Computed values

With r²SCAN, we obtain for the (210) surface of Mg3PN (Pm-3m) a γ_surf of 1.4 J/m2.
With r²SCAN+rVV10, we obtain for a (11-3) slab of InAl5Sb6 (Cm, #8) a γ_surf of 0.7 J/m2.
With r²SCAN+rVV10, we obtain for a (10-10) slab of NdYIn2O6 (P31m, #157) a γ_surf of 1.3 J/m2.
Calculations on the (111) surface of NbNOF6 (P42cm) with r²SCAN+rVV10 (remark: may be polar) yield a γ_surf of 0.3 J/m2.
With r²SCAN, we obtain for the (110) surface of SnSi2O6 (C2/c) a γ_surf of 1.1 J/m2.
With r²SCAN+rVV10, we obtain for a (001) slab of ScAsTe3 (Pnma, #62) a γ_surf of 0.2 J/m2.
With r²SCAN+rVV10, we obtain for a (100) slab of ordered CdSe1.5S0.5 (P21, #4) a γ_surf of 0.5 J/m2.
With r²SCAN+rVV10, we obtain for the (103) surface of Ba4Bi2Te (I-42d) (remark: may be polar) a γ_surf of 0.7 J/m2.
Calculations on the (0001) surface of CdGa2SiN4 (R-3) with r²SCAN yield a γ_surf of 0.9 J/m2.
With r²SCAN, we obtain for the (001) surface of Cs6TlMnO6 (P21/m) a γ_surf of 0.2 J/m2.
With r²SCAN, we obtain for a (011) slab of NaScTi15O32 (Pmm2, #25) (remark: may be polar) a γ_surf of 0.3 J/m2.
With r²SCAN+rVV10, we obtain for a (01-13) slab of SbAsTe2Se (P3m1, #156) a γ_surf of 0.3 J/m2.
With r²SCAN, we obtain for a (111) slab of MnCo7 (Fm-3m, #225) a γ_surf of 2.4 J/m2.
Calculations on a (010) slab of RbGeF3 (Pna21, #33) with r²SCAN yield a γ_surf of 0.1 J/m2.
Calculations on the (110) surface of (NO)(PF6) (P21) with r²SCAN+rVV10 yield a γ_surf of 0.1 J/m2.
With r²SCAN, we obtain for a (01-18) slab of Na4F (R-3m, #166) a γ_surf of 0.2 J/m2.
Calculations on a (201) slab of Ta2IrB2 (P4/mbm, #127) with r²SCAN yield a γ_surf of 2.8 J/m2.
Calculations on a (102) slab of ordered BeGe0.5Si0.5N2 (I-4, #82) with r²SCAN+rVV10 (remark: may be polar) yield a γ_surf of 2.9 J/m2.
Calculations on a (110) slab of ThZr5Ge2O16 (P-42m, #111) with r²SCAN yield a γ_surf of 1.6 J/m2.
Calculations on a (10-14) slab of Al7Si2P7 (R3m, #160) with r²SCAN yield a γ_surf of 1.0 J/m2.
Calculations on a (01-1) slab of alpha-Y2Si2O7 (P-1, #2) with r²SCAN yield a γ_surf of 1.2 J/m2.
Calculations on a (0001) slab of Sc2O2Te (P-3m1, #164) with r²SCAN yield a γ_surf of 0.7 J/m2.
With r²SCAN, we obtain for a (01-11) slab of SrCu2S2 (P-3m1, #164) a γ_surf of 0.3 J/m2.
With r²SCAN, we obtain for a (010) slab of BaRu2O4 (Pmmn, #59) (remark: may be polar) a γ_surf of 1.7 J/m2.
Calculations on a (010) slab of CuHg2GaTe4 (Pmn21, #31) with r²SCAN+rVV10 yield a γ_surf of 0.3 J/m2.
With r²SCAN+U, we obtain for a (101) slab of olivine-type LiNiAsO4 a γ_surf of 0.8 J/m2.
Calculations on a (10-17) slab of V4CAs3 (P63/mmc, #194) with GGA-PBEsol yield a γ_surf of 1.9 J/m2.
With r²SCAN, we obtain for the (20-21) surface of Zr2AlN (P63/mmc) a γ_surf of 1.7 J/m2.
With r²SCAN+rVV10, we obtain for a (010) slab of BaSn5S6 (Pmn21, #31) a γ_surf of 0.3 J/m2.
Calculations on a (210) slab of NiHg (Pm-3m, #221) (NM calculation) with r²SCAN yield a γ_surf of 1.0 J/m2.
Calculations on the (001) surface of TlAg3In2S6 (C222) with r²SCAN+rVV10 yield a γ_surf of 0.4 J/m2.
Calculations on the (331) surface of Li2MgGa (F-43m) with r²SCAN yield a γ_surf of 0.8 J/m2.